Simulation summary

We ran optB86b-vdW on Co4 Ni1 Pd1 Y6 (I4/mmm) (remark: doubtful: it includes the strain energy of another functional's geometry) and found that its ΔE_mix vs. P4/mmm Y3Co2Ni and P4/mmm Y3Co2Pd is 4.844 meV/atom. When HfPtCuIn (F-43m) is calculated with HSE06, the computed band gap is 0.00 eV.